NaCu₄As₂ (R3̄m) | r2SCAN+rVV10 | mass per unit volume 6.38 g/cm³ | decomposition energy (negative if stable) 7 meV/atom | cohesive energy of the solid 3.58 eV/atom | density of states at the Fermi energy 0.28 per eV per atom
Sr3MnTi2O9 (P-3m1) | r2SCAN+U | net spin moment 0.00 μ_B/atom
Zn₂Sn₂As₃P (C2) | G0W0 with spin-orbit coupling | calculated bandgap energy 0.89 eV
Ba₂CrTaO₆ (P6₃/mmc) | Boltzmann equation in r2SCAN (remark: without scattering by spins) | ratio of the largest to the smallest principal lattice thermal conductivity at 300 K calculated with r2SCAN 1.07 | minimum over directions of the r2SCAN lattice thermal conductivity (LTC) at 300 K 5.54 W/mK | κl,avg (300 K, phonon BTE, r2SCAN) 5.80 W/mK
Ce₄MgN₅ (I4/mmm) | DFT-r2SCAN | E_f -1.52 eV/atom
AgAu₇ (Fm3̄m) | isotropic Eliashberg theory in r2SCAN | isotropic Migdal–Eliashberg critical temperature 0.0 K
ZnInGaSe₄ (I4̄), gap: own, wavelength: 589, thickness: 500 | DFT-r2SCAN | calculated blueshift of the optical absorption onset from the electronic band gap 0.04 eV | calculated Kane energy at the minimum direct band gap 6.74 eV | index of refraction at 589 nm 2.75 | optical birefringence at 589 nm 0.005
NbPt₂ (Immm), (015)-oriented surface | DFT-PBEsol | workfunction 4.98 eV